| Compound | Symmetry | Theory | ΔHf [eV per atom] | experimental value |
|---|---|---|---|---|
| rhombohedral antimony telluride | - | rev-vdW-DF2 | -0.12 | formation enthalpy -56.5 kJ/mol, or -0.117 eV/atom (rhombohedral, 298 K) |
| MgB4 | Pnma | r2SCAN | -0.17 | formation enthalpy -105.02 kJ/mol (powder, 298.15 K, equilibrium pressure) |
| CeCo₂Zn | P6₃/mmc, No. 194 | r2SCAN | -0.12 | - |
| Ba₃AlF₉ | Pnma, No. 62 | r2SCAN | -4.13 | - |